Compound & System & Functional & Remark & Apparent carrier density from the size of the mean Hall coefficient at 295 K [×10²² cm⁻³] & Hall mobility at 295 K per nm of mean free path [cm²/(V s)] \\
\hline
orthorhombic copper germanium selenide & r2SCAN structure, axes a < c < b & r2SCAN with spin–orbit coupling + Boltzmann transport with a constant mean free path & the same calculation in r2SCAN missed its lab check; it has a gap, or nearly one, in some functional, so may be no metal; so anisotropic that a polycrystal's value can lie far from the mean & 0.149 & 3.32 \\